GGA-PBEsol run on Hf2ZrMoPb2 [Immm, #71] finished: volume = 22 Å³ per atom